SrFe2PAs (I4mm, no. 107), Ga-for-As substitution, 1 in 5 by DFT (r2SCAN) → unit-cell parameter a 3.880 Å, lattice parameter c 11.31 Å, ⟨d⟩ from the doped site to its 4 NNs 2.341 Å, relative variation of the volume per atom -0.570 %
K3Nb2BiO9 (P-3m1, no. 164), N-for-O substitution (next to 2 Nb), 1 in 18 by DFT (r2SCAN) → unit-cell parameter a 5.740 Å, lattice parameter c 7.045 Å, ⟨d⟩ from the doped site to its 2 NNs 2.049 Å, relative variation of the volume per atom 0.870 %